Calculated properties

We ran r2SCAN on Mo4AlGeC2 in #187 and found that its N(E) within ~0.2 eV of EF is 0.540 states/eV per atom.
When Al2Sn2Se3S in Fmm2 (-1.5% uniaxial strain along [010]) is calculated with LAK, the N(E) within ~0.2 eV of EF is 0.241 states/eV per atom.
We ran LDA on CrAl in #221 (remark: not the ground state) and found that its N(E) within ~0.2 eV of EF is 0.759 states/eV per atom, its average band velocity magnitude at EF is 3.135 10⁵ m/s, its spin polarization near EF is -4.05 % and its largest local magnetic moment (spin contribution) is 2.399 μ_B.
When MgWRh2 in #123 is calculated with HSE06, the N(E) within ~0.2 eV of EF is 0.462 states/eV per atom, the average band velocity magnitude at EF is 6.788 10⁵ m/s, the modulus of rigidity (Hill average) is 104.6 GPa, the Young's modulus (Voigt–Reuss–Hill average) is 264.1 GPa, the elastic constant C11 is 377.1 GPa and the elastic constant C12 is 93.33 GPa.
We ran r2SCAN+rVV10 on beta1-Ni3Si and found that its N(E) within ~0.2 eV of EF is 0.542 states/eV per atom, its average band velocity magnitude at EF is 1.592 10⁵ m/s, its direction-averaged Drude plasma frequency is 1.987 eV and its directionally averaged resistivity–mean free path product is 22.56 10⁻¹⁶ Ω m².
When LaNi2BiC in Cmcm is calculated with r2SCAN, the N(E) within ~0.2 eV of EF is 0.692 states/eV per atom.
In the lab, unstrained TiN (Fm-3m) shows a plasma energy of 7 eV. When rock-salt TiN in Fm-3m (+2.4% shear strain between [001] and [110]) is calculated with PBEsol, the N(E) within ~0.2 eV of EF is 0.400 states/eV per atom, the average band velocity magnitude at EF is 7.296 10⁵ m/s, the direction-averaged Drude plasma frequency is 7.916 eV, the directionally averaged resistivity–mean free path product is 5.923 10⁻¹⁶ Ω m², the ΔE vs. the undeformed cell is 2.985 meV per atom and the stress in shear is 4.158 GPa.
We ran MS1 on TiHfIr2 in #123 (on the lattice of ScHfIr2) and found that its N(E) within ~0.2 eV of EF is 0.825 states/eV per atom and its average band velocity magnitude at EF is 2.942 10⁵ m/s.
When Cu5Ag in #187 is calculated with PBEsol (remark: doubtful), the N(E) within ~0.2 eV of EF is 0.319 states/eV per atom.
We ran HSE06 on NbMoCo2 in #65 and found that its N(E) within ~0.2 eV of EF is 0.663 states/eV per atom and its average band velocity magnitude at EF is 5.830 10⁵ m/s.
We ran PBEsol on AgIn in C2/m and found that its N(E) within ~0.2 eV of EF is 0.318 states/eV per atom and its average band velocity magnitude at EF is 12.12 10⁵ m/s.
When NbRhAg2 in #123 (on the lattice of NbRhCo2) is calculated with PBEsol, the N(E) within ~0.2 eV of EF is 1.002 states/eV per atom, the average band velocity magnitude at EF is 3.236 10⁵ m/s, the elastic constant C11 is 658.2 GPa, the elastic constant C12 is 381.1 GPa, the elastic constant C13 is 523.4 GPa and the elastic constant C33 is 602.2 GPa.
We ran LDA on Ta2WMo in P4mm and found that its N(E) within ~0.2 eV of EF is 0.580 states/eV per atom and its average band velocity magnitude at EF is 7.430 10⁵ m/s.
We ran MS-PBEl on ZrZnCu in #187 and found that its N(E) within ~0.2 eV of EF is 0.612 states/eV per atom and its average band velocity magnitude at EF is 4.490 10⁵ m/s.
When Nb2V3Fe in #166 (-3% biaxial strain in the (0001) plane) is calculated with r2SCAN, the N(E) within ~0.2 eV of EF is 0.900 states/eV per atom, the ΔE vs. the undeformed cell is 23.71 meV per atom and the average in-plane stress (tensile positive) is -8.817 GPa.
When Mn3AuN in #221 is calculated with PBEsol (remark: not the ground state), the N(E) within ~0.2 eV of EF is 0.763 states/eV per atom, the spin polarization near EF is -6.88 % and the largest local magnetic moment (spin contribution) is 2.874 μ_B.
When WAl3 in #221 is calculated with r2SCAN, the N(E) within ~0.2 eV of EF is 0.716 states/eV per atom and the average band velocity magnitude at EF is 4.305 10⁵ m/s.
We ran WC on CaLaAl2Si2 in #164 and found that its N(E) within ~0.2 eV of EF is 0.443 states/eV per atom.
When LiMoOsIn in F-43m is calculated with r2SCAN+SOC, the N(E) within ~0.2 eV of EF is 0.102 states/eV per atom.
We ran HSE12s on BaSrFe2O6 in #225 and found that its N(E) within ~0.2 eV of EF is 0.093 states/eV per atom, its spin polarization near EF is 100 % and its largest local magnetic moment (spin contribution) is 3.933 μ_B.
We ran PBEsol on Li2CuSn in #216 and found that its N(E) within ~0.2 eV of EF is 0.255 states/eV per atom, its average band velocity magnitude at EF is 10.05 10⁵ m/s, its modulus of rigidity (Hill average) is 36.73 GPa, its Young's modulus (Voigt–Reuss–Hill average) is 91.21 GPa, its elastic constant C11 is 82.71 GPa and its elastic constant C12 is 46.84 GPa.
When Zr2RuRh in Fm-3m is calculated with HSEsol, the N(E) within ~0.2 eV of EF is 0.585 states/eV per atom and the average band velocity magnitude at EF is 5.237 10⁵ m/s.
We ran rev-vdW-DF2 on AgCuAl in #40 and found that its N(E) within ~0.2 eV of EF is 0.260 states/eV per atom.
When LaAg2GeSi in #107 (+2.4% biaxial strain in the (001) plane, other dimensions held) is calculated with TPSS, the N(E) within ~0.2 eV of EF is 0.281 states/eV per atom.
We ran revTPSS on Ca2YCu3 in P4/mmm (on the lattice of Ca2YZn3) and found that its N(E) within ~0.2 eV of EF is 0.765 states/eV per atom.
We ran PBEsol+D3(BJ) on CdSnSTe in Pmm2 and found that its N(E) within ~0.2 eV of EF is 0.086 states/eV per atom.
When Cr2RhAu5 in #139 is calculated with r2SCAN+rVV10, the N(E) within ~0.2 eV of EF is 0.545 states/eV per atom, the spin polarization near EF is 72.26 % and the largest local magnetic moment (spin contribution) is 3.845 μ_B.
We ran HSE06 on YPd in #63 and found that its N(E) within ~0.2 eV of EF is 0.546 states/eV per atom and its average band velocity magnitude at EF is 5.572 10⁵ m/s.
When A15 Nb3Bi is calculated with WC, the N(E) within ~0.2 eV of EF is 0.486 states/eV per atom.
We ran r2SCAN on MgRh2Si in #123 and found that its N(E) within ~0.2 eV of EF is 0.367 states/eV per atom, its average band velocity magnitude at EF is 4.701 10⁵ m/s, its direction-averaged Drude plasma frequency is 4.886 eV, its free-carrier plasma energy in the ab plane is 4.716 eV, its bare c-axis plasma frequency ωp,c is 5.209 eV and its directionally averaged resistivity–mean free path product is 14.46 10⁻¹⁶ Ω m².
When Ra2YMoO6 in Fm-3m (-0.75% biaxial strain in the (001) plane) is calculated with PBEsol, the N(E) within ~0.2 eV of EF is 0.342 states/eV per atom, the ΔE vs. the undeformed cell is 1.717 meV per atom and the average in-plane stress (tensile positive) is -2.526 GPa.
We ran HSEsol on La3Ga2 in #139 (on the lattice of La3Cd2) and found that its N(E) within ~0.2 eV of EF is 1.013 states/eV per atom.